Within LDA, PbC (P-6m2) is found to have a volume per atom of 16.3 A^3/atom.
In4AlP3As2 (R3m) (-0.8% biaxial strain in the (0001) plane) was studied in PBE, where its strain along the (0001) plane normal equals 0.435 %.
Y2ScInN4 (R3m) was studied in PET-OMAD-S (machine-learned potential) (remark: without LO-TO splitting), where its top zone-centre optical mode equals 598 cm^-1.
Within MACE-MPA-0 (machine-learned potential), FeNiB (Ima2) is found to have a ΔEf of -0.25 eV per atom.
Within PET-OMat-S (machine-learned potential), TlAlPAs (Pmm2) (on the lattice of InAlPAs) is found to have a lowest zone-centre optic mode frequency (negative when imaginary) of 55.09 cm^-1.
Sr₂TiNbO₆ (P4/mmm) was studied in r2SCAN, where its volume per atom equals 12.6 A^3/atom.
Within PBE, CeCuSnH (P-3m1) is found to have a VRH shear modulus G of 46.40 GPa, a modulus of elasticity (Hill average) of 115.7 GPa, an elastic stiffness constant C11 of 154.8 GPa, an elastic stiffness constant C12 of 57.82 GPa, an elastic stiffness constant C13 of 48.54 GPa and an elastic stiffness constant C33 of 92.15 GPa.
MgZnHf₂O₆ (R3) was studied in SevenNet-0 (machine-learned potential), where its VRH shear modulus G equals 55.49 GPa, its modulus of elasticity (Hill average) equals 148.4 GPa, its elastic stiffness constant C11 equals 265.2 GPa, its elastic stiffness constant C12 equals 135.2 GPa, its elastic stiffness constant C13 equals 94.26 GPa and its elastic stiffness constant C33 equals 208.9 GPa.
WMoSe₂Te₂ (P-6m2) was studied in LDA, where its me* equals 0.70 m0.
NaSbO₃ (R-3) (at the lattice parameters of NaBiO₃) was studied in PBEsol, where its hole effective mass mh* harmonically averaged over directions equals 4.577 m0.
Within LAK, MnFeAlAs (P21) (+1% uniaxial strain along [100]) is found to have a D(E) averaged from about 0.2 eV below to about 0.2 eV above EF of 0.447 states/eV per atom, a spin polarisation of the electronic states near the Fermi level of -6.51 % and a highest spin magnetic moment among all atomic sites of 2.860 μB.
Li2PtO2 (Immm) was studied in r2SCAN, where its VRH shear modulus G equals 47.82 GPa, its modulus of elasticity (Hill average) equals 124.2 GPa, its Poisson's ratio (Hill) equals 0.298, its polycrystalline longitudinal sound velocity equals 4.659 km/s and its transverse elastic wave velocity in the polycrystal equals 2.498 km/s.